First-principles data

r2SCAN meta-GGA gives CoNiSi2 [Pmn21] (biaxially strained by -1.5% in the ordered crystal's own (100) plane) a density of states within about 0.4 eV of the Fermi level of 0.278 states/eV per atom.

rev-vdW-DF2 predicts that P on the Se site in 1T-PtSe2 [P-3m1] (dopant: P, 5.56%) (remark: doubtful: the average over energy may be far from the value at the Fermi level itself, and can even change the other way) has a density of states within about 0.4 eV of the Fermi level of 0.286 states/eV per atom.

TPSS predicts that a neutral N self-interstitial in Hf2Ti3CN4 [R3m] (periodic cell with 40 atoms) has a density of states within about 0.4 eV of the Fermi level of 0.332 states/eV per atom.

DFT (PBE) predicts that neutral Ti on the Hf site in HfTi4N5 [R-3m] (periodic cell with 40 atoms) has a density of states within about 0.4 eV of the Fermi level of 0.415 states/eV per atom.

DFT (PBEsol) predicts that a sheet of Ta2ZnSe5 has a density of states within about 0.4 eV of the Fermi level of 0.524 states/eV per atom.

DFT (PBE) predicts that Pb on the In site (next to 1 P and 3 Sb) in In2PSb [R3m] (site fraction 1/14) (remark: doubtful) has a density of states within about 0.4 eV of the Fermi level of 0.136 states/eV per atom.

DFT (PBE) gives a neutral Nb vacancy in Ta2NbN3 [P-6] (periodic cell with 36 atoms) a density of states within about 0.4 eV of the Fermi level of 0.199 states/eV per atom.

DFT-LDA predicts that a neutral As-on-Mg antisite in MgZn2As2P4 [P-42m] (36-atom cell) has a density of states within about 0.4 eV of the Fermi level of 0.294 states/eV per atom.

SCAN predicts that Co2NiCu3 [P-3m1] has a density of states within about 0.4 eV of the Fermi level of 0.632 states/eV per atom, a spin polarisation near the Fermi level of -56.63 % and a largest spin moment on one atom of 1.950 μB.

DFT-LDA predicts that Sn2CuO3 [P4/nmm] has a density of states within about 0.4 eV of the Fermi level of 0.223 states/eV per atom.

DFT (PBE) predicts that a neutral Hf-on-Zr antisite (next to 6 N) in HfZr2CN2 [P3m1] (24-atom cell) has a density of states within about 0.4 eV of the Fermi level of 0.296 states/eV per atom.

r2SCAN meta-GGA predicts that Pb on the In site in Sr2Pd2In [C2/c] (dopant: Pb, 25%) has a density of states within about 0.4 eV of the Fermi level of 0.441 states/eV per atom.

DFT-LDA gives a neutral O interstitial defect in ZrMoSe4 [P-6m2] (periodic cell with 24 atoms) a density of states within about 0.4 eV of the Fermi level of 0.162 states/eV per atom.

DFT (PBE) gives Pd substituting for Pt in PtAsCu6 [Fm-3m] (1 in 4) a density of states within about 0.4 eV of the Fermi level of 0.342 states/eV per atom.

rSCAN predicts that P on the S site (site 2 of 2) in TiSnS2Se2 [P3m1] (dopant: P, 25%) has a density of states within about 0.4 eV of the Fermi level of 0.273 states/eV per atom.

vdW-DF-cx predicts that P substituting for Ge in Si2CGe [Pmc21] (25% P) has a density of states within about 0.4 eV of the Fermi level of 0.173 states/eV per atom.